formula; case; functional; remark; result
reaction Si(SiH3)F2-SiH3 + F⁻ (Si-Si cleavage, aqueous, Si cluster model); associative pathway, 4 additional explicit waters, etchant concentration 1 mol/L; DLPNO-CCSD(T)/CBS//B3LYP-D4 plus ωB97M-V/SMD solvation; this method missed its lab check; "Gibbs energy barrier at 25 °C (largest rise from the reactants or any minimum reached first) 66.3 kJ/mol; log10 of the Eyring rate per bond in s⁻¹ (25 °C, 1 mol/L of etchant) 1.2"
hydrolytic cleavage of the Si-C linkage of SiF3-CH2NH2 by H3O⁺(aq) (cluster model, low-k film as deposited or plasma-treated); explicit solvation by 3 further H2O, 1 mol dm⁻³ etchant, associative mechanism as an alternative to the lowest route found; DLPNO-CCSD(T)/CBS//B3LYP-D4 plus ωB97M-V/SMD solvation; this method missed its lab check; Gibbs energy barrier at 25 °C (largest rise from the reactants or any minimum reached first) 136.9 kJ/mol
the aqueous cleavage of the Si-Si bond of SiHF2-SiH3 (a cluster model of silicon) by NH2O⁻; 3 further explicit waters, etchant at 1 mol/L, associative path; r2SCAN-D4/SMD//B3LYP-D4; this method missed its lab check; "Gibbs energy barrier at 25 °C (largest rise from the reactants or any minimum reached first) 47.4 kJ/mol; log10 of the Eyring rate per bond in s⁻¹ (25 °C, 1 mol/L of etchant) 4.5"
Si–Br bond cleavage by F⁻ in Si(SiH3)3–Br (a cluster model of halogen-etched silicon) in aqueous solution; no further explicit waters, etchant at 1 mol/L, direct path with no adduct; ωB97M-V/SMD//B3LYP-D4; "this method missed its lab check; rough, as its top isn't a saddle; with so few waters the barrier may be far off"; "Gibbs energy barrier at 25 °C (largest rise from the reactants or any minimum reached first) 19.2 kJ/mol; log10 of the Eyring rate per bond in s⁻¹ (25 °C, 1 mol/L of etchant) 9.4; log10 of the second-order Eyring rate constant per bond in L mol⁻¹ s⁻¹ (25 °C, dilute limit) 9.4"
silicon nitride wet-etch step in which H2O cleaves the Si-N bond of the model cluster Si(NH2)2(OH)-NH2 in aqueous solution; 3 further explicit waters, in pure water, a second alternative to the lowest path found, associative path; ωB97M-V/C-PCM//B3LYP-D4; "this method missed its lab check; ωB97M-V's Si-N barriers are far below those from measured etch rates"; Gibbs energy barrier at 25 °C (largest rise from the reactants or any minimum reached first) 72.7 kJ/mol
reaction of HF with Ti(OH)3–OTi(OH)3 (model compound for TiO2) that cleaves the Ti–O linkage in aqueous solution; 1 further explicit water, etchant at 1 mol/L, an alternative to the lowest path found, a path on which the metal first binds the new group; ωB97M-V/SMD//B3LYP-D4; "this method missed its lab check; the metal has fewer neighbors than in many solids, so may react far more easily than its film; the metal may hold too few waters; ωB97M-V's barriers on metals are below measured ones; forms with a further bridge, which can be much lower, were left out"; Gibbs energy barrier at 25 °C (largest rise from the reactants or any minimum reached first) 59.6 kJ/mol
the aqueous cleavage of the Si-O bond of Si(OH)-O at a corner of the cube Si8O12, whose other corners bear H (a cluster model of SiO2) by HF with H3O⁺; 3 further explicit waters, etchant at 1 mol/L, its parts already together, an alternative to the lowest path found, associative path; ωB97M-V/C-PCM//B3LYP-D4; this method missed its lab check; Gibbs energy barrier at 25 °C (largest rise from the reactants or any minimum reached first) 82.8 kJ/mol
cleavage of Si-O in Si(OH)3-OC(O)CH3 (cluster model for deposited SiO2) by anionic HF2⁻, in water; associative pathway, 3 additional explicit waters, etchant concentration 1 mol/L; PBE0-D3(BJ)/SMD//B3LYP-D4; this method missed its lab check; "Gibbs energy barrier at 25 °C (largest rise from the reactants or any minimum reached first) 31.8 kJ/mol; log10 of the Eyring rate per bond in s⁻¹ (25 °C, 1 mol/L of etchant) 7.2"
aqueous oxidation of the Si-H bond of Si-H at a corner of a ten-atom cage cut from silicon and capped with H, as on a (111) face (a cluster model of silicon) by H2O2 with HCl; 3 more explicit waters, c(etchant) = 1 mol/L, etchant preassembled, oxidation in one step; r2SCAN-D4/SMD//B3LYP-D4; "this method missed its lab check; B3LYP-D4 and ωB97M-V disagree, so the saddle may be misplaced"; "Gibbs energy barrier at 25 °C (largest rise from the reactants or any minimum reached first) 81.0 kJ/mol; log10 of the Eyring rate per bond in s⁻¹ (25 °C, 1 mol/L of preassociated etchant) -1.4"
hydrolysis of the Si-Si bond in SiH(SiH3)2-SiH3 (a cluster model of silicon) in aqueous solution; microsolvated by 6 additional waters, in pure water, associative channel, not the lowest located; ωB97M-V/SMD//B3LYP-D4; this method missed its lab check; Gibbs energy barrier at 25 °C (largest rise from the reactants or any minimum reached first) 140.3 kJ/mol
aqueous-phase scission of the Si-N linkage of the cluster Si(NH2)(OH)2-NHSiH3 (model for Si3N4) by HO2⁻, keeping the anion's O-O bond unbroken; associative pathway, 3 additional explicit waters, etchant concentration 1 mol/L; ωB97M-V/C-PCM//B3LYP-D4; "this method missed its lab check; a deeper minimum may come first, from which it would be higher; ωB97M-V's Si-N barriers are far below those from measured etch rates"; "Gibbs energy barrier at 25 °C (largest rise from the reactants or any minimum reached first) 43.1 kJ/mol; log10 of the Eyring rate per bond in s⁻¹ (25 °C, 1 mol/L of etchant) 5.2"
aqueous-phase reaction in which the HO2⁻ anion oxidizes the Si-H bond of a SiH(SiH3)F-H cluster used to model silicon; 3 additional explicit water molecules, 1 M etchant, stepwise oxidation; DLPNO-CCSD(T)/CBS//B3LYP-D4 plus ωB97M-V/SMD solvation; this method missed its lab check; "Gibbs energy barrier at 25 °C (largest rise from the reactants or any minimum reached first) 49.3 kJ/mol; log10 of the Eyring rate per bond in s⁻¹ (25 °C, 1 mol/L of etchant) 4.2"
aqueous oxidation of the Ge-Ge bond of GeH3-GeH3 (a cluster model of germanium) by H2O2 with NH3; 3 more explicit waters, c(etchant) = 1 mol/L, etchant preassembled, oxidation in one step; ωB97M-V/C-PCM//B3LYP-D4; "this method missed its lab check; ωB97M-V's barriers for Ge and SiGe are far above those from measured etch rates"; "Gibbs energy barrier at 25 °C (largest rise from the reactants or any minimum reached first) 147.0 kJ/mol; log10 of the Eyring rate per bond in s⁻¹ (25 °C, 1 mol/L of preassociated etchant) -13.0"
oxidation of the Ge-Sn bond in the GeSn cluster model Ge(OH)3-SnH3 by aqueous peracetic acid; explicit solvation by 3 extra H2O, etchant conc. 1 M, nonconcerted oxidation, alternate mechanism to the lowest found; PBE0-D3(BJ)/SMD//B3LYP-D4; this method missed its lab check; Gibbs energy barrier at 25 °C (largest rise from the reactants or any minimum reached first) 97.6 kJ/mol
2HF-mediated cleavage of the Si–O bond in the SiO_xN_y cluster Si(NH2)(OH)2–OSiH3 in aqueous solution; reactants plus 3 explicit H2O, preformed etchant complex conc. 1 M, associative mechanism, alt. to lowest path found; LC-ωPBE-D3(BJ)/SMD//B3LYP-D4; this method missed its lab check; Gibbs energy barrier at 25 °C (largest rise from the reactants or any minimum reached first) 44.6 kJ/mol
Si-O bond breaking by NH2O⁻(aq) in SiO2 modeled as a Si(OSiH3)2(OH)-OSiH3 cluster; explicit solvation by 3 further H2O, 1 mol dm⁻³ etchant, associative mechanism as an alternative to the lowest route found; LC-ωPBE-D3(BJ)/SMD//B3LYP-D4; this method missed its lab check; Gibbs energy barrier at 25 °C (largest rise from the reactants or any minimum reached first) 90.3 kJ/mol